Computed values

H-saturated Ge(111) (one H bonded to each top Ge atom) after 3.2 HCl per nm² have been adsorbed, removal of one surface atom as GeCl4(g), 1.25 nm² cell / HSE06//r²SCAN+rVV10 (remark: not checked against measurements; a rebuilt layer, which a real surface needn't reach; an upper bound) / removal energy (at the easiest site found, with any ligands taken from the surface): 2.56 eV
gaseous Pd(MeCp)(allyl), name: (allyl)(methylcyclopentadienyl)palladium / G0W0@ωB97X-D3(BJ)//ωB97X-D3(BJ) (remark: not checked against measurements) / binding energy of occupied level 1 (counted from the highest, with levels of like energy grouped): 7.0 eV / binding energy of occupied level 2 (counted from the highest, with levels of like energy grouped): 7.9 eV / binding energy of occupied level 3 (counted from the highest, with levels of like energy grouped): 8.9 eV / binding energy of occupied level 4 (counted from the highest, with levels of like energy grouped): 9.3 eV / binding energy of occupied level 5 (counted from the highest, with levels of like energy grouped): 9.7 eV / binding energy of occupied level 6 (counted from the highest, with levels of like energy grouped): 10.2 eV
outward migration of nitrogen at the Si-terminated (112) face of tetragonal MoSi2, the most weakly bound atom of an adsorbed layer of 4.8 N atoms/nm² (4 per cell), with the others left on the surface, from its most stable site 2.15 to 4.3 Å deep to that up to 2.15 Å deep / RPBE on rescaled rev-vdW-DF2 geometries (remark: not checked against measurements; not the effective barrier, as the route passes a lower minimum that would trap the atom) / energy of the saddle point relative to the starting site (without zero-point energy): 0.52 eV
gaseous RhH2(SH)(CO)3 / ωB97X-D3(BJ) / dipole moment: 2.88 D